crystal, space group, system, method, remark, maximum zone-center phonon frequency (no LO-TO splitting) [cm⁻¹]
Ga4PN2Sb, No. 6, -, DFT-PBEsol, doubtful: it relaxed to a cell whose proportions differ from the given one's by over 8%; without LO-TO splitting, 585
ZrRuNiZn, No. 47, -, optPBE-vdW, without LO-TO splitting, 230
AgLa2Y, P4/mmm, -, hybrid DFT (HSE06), without LO-TO splitting, 141
Ta5Si, R-3m, -, DFT-PBEsol, "doubtful: the cells may differ in a second way, such as a distortion that only some of them made, so their differences needn't come from the stated change; without LO-TO splitting", 483
BaAg2SiTe3Se, No. 8, -, DFT-PBEsol, without LO-TO splitting, 390
Cs2SeI4, I4/mmm, -, r2SCAN+D4, without LO-TO splitting, 138
LiSr2BiO, No. 123, -, DFT-PBEsol, doubtful: two programs disagree under PBEsol; without LO-TO splitting, 273
L12 VRh3, -, under uniaxial strain of -0.75% in the [111] direction, hybrid DFT (HSE06), without LO-TO splitting, 253
VRh, Cmmm, "+1.6% uniaxial strain along [001], other dimensions held", SevenNet-l3i5 (machine-learned potential), without LO-TO splitting, 242
Au3Sn2In, No. 187, -, PET-OMat-S (machine-learned potential), without LO-TO splitting, 138
ordered Nb0.5Ta0.5SiC2, No. 156, "-2.4% [11-20] uniaxial strain, lateral dimensions fixed", PET-OMAD-S (machine-learned potential), without LO-TO splitting, 744
ScNaTe2, P-421m, on the lattice of ScAgTe2, DFT-PBEsol, without LO-TO splitting, 281